Formula	System	Method	Remark	Calculated mean energy of the second-lowest majority-spin Mo d level in the gap (above the valence band edge) [eV]	Calculated bottom of the second-lowest majority-spin Mo d level in the gap (above the valence band edge) [eV]	Calculated top of the second-lowest majority-spin Mo d level in the gap (above the valence band edge) [eV]	Filling of the second-lowest majority-spin Mo d level in the gap [%]	Share on Mo of the second-lowest majority-spin Mo d level in the gap [%]
monoclinic Ga2O3 (β phase, C2/m) with a substitutional Mo density of 6.3×10²⁰/cm³ (1.67% of the Ga lattice sites)	uncharged dopants in a regular array, each next to 6 oxygen atoms, r2SCAN lattice as before doping, SOC ignored	r2SCAN meta-GGA	not checked against measurements	2.64	2.60	2.68	100	79